When chalcopyrite ZnGeSb2 [I-42d] is calculated with r²SCAN, the calculated band gap is 0.15 eV.